Computed values

| crystal | space group | method | result | experimental value |
|---|---|---|---|---|
| V5CN4 | I4/m, tetragonal | PET-OMat-S (machine-learned potential) | polycrystalline shear modulus in the Voigt-Reuss-Hill approximation 143.9 GPa; Hill-averaged Young's modulus 371.6 GPa; elastic stiffness constant C11 474.6 GPa; elastic stiffness constant C12 236.2 GPa; elastic stiffness constant C13 156.9 GPa; elastic stiffness constant C33 616.0 GPa | - |
| Ba2InNbO6 | P4/mmm, tetragonal | PET-OMAD-S (machine-learned potential) | polycrystalline shear modulus in the Voigt-Reuss-Hill approximation 80.43 GPa; Hill-averaged Young's modulus 202.9 GPa; elastic stiffness constant C11 284.1 GPa; elastic stiffness constant C12 88.66 GPa; elastic stiffness constant C13 78.81 GPa; elastic stiffness constant C33 224.2 GPa | - |
| Cu2O | Pn-3m, cubic | DFT-LDA | polycrystalline shear modulus in the Voigt-Reuss-Hill approximation 4.56 GPa; Hill-averaged Young's modulus 13.53 GPa; elastic stiffness constant C11 156.3 GPa; elastic stiffness constant C12 141.5 GPa; elastic stiffness constant C44 3.26 GPa | shear modulus 10.3 GPa (Cu2O type, 293 K, Hill average from single-crystal elastic constants, ultrasonic pulse), Young's modulus 30.12 GPa (cuprite, 293 K), C11 126.1 GPa (cuprite, 293 K), C12 100.3 GPa (pulse-echo), C44 10.9 GPa (cubic) |
| Mn3Co4Ni | Amm2 | MEAM (force field) | polycrystalline shear modulus in the Voigt-Reuss-Hill approximation 63.11 GPa; Hill-averaged Young's modulus 169.4 GPa | - |
| ordered Mg0.75Zn0.25O | R-3m, rhombohedral | DFT (PBEsol) | polycrystalline shear modulus in the Voigt-Reuss-Hill approximation 103.7 GPa; Hill-averaged Young's modulus 257.7 GPa; energy per atom referenced to the Pm-3m structure 4.60 meV per atom | - |
| InGa2B3N6 | P3m1, trigonal | PET-MAD-S 1.6 (machine-learned potential) | polycrystalline shear modulus in the Voigt-Reuss-Hill approximation 64.22 GPa; Hill-averaged Young's modulus 176.1 GPa; elastic stiffness constant C11 274.5 GPa; elastic stiffness constant C12 226.2 GPa; elastic stiffness constant C13 107.2 GPa; elastic stiffness constant C33 665.7 GPa | - |
| Ca3HgO4 | P4/mmm | DFT (PBEsol) | polycrystalline shear modulus in the Voigt-Reuss-Hill approximation 60.99 GPa; Hill-averaged Young's modulus 156.1 GPa; elastic stiffness constant C11 201.5 GPa; elastic stiffness constant C12 75.01 GPa; elastic stiffness constant C13 76.23 GPa | - |
| Ti4MoAl3 | Cm, monoclinic | PET-OMAD-S (machine-learned potential) | polycrystalline shear modulus in the Voigt-Reuss-Hill approximation 57.71 GPa; Hill-averaged Young's modulus 149.4 GPa; Poisson's ratio (Voigt–Reuss–Hill average) 0.295; isotropic aggregate VP 6.397 km/s; speed of sound (shear waves, polycrystal) 3.450 km/s; Debye temperature (elastic) 457.2 K | - |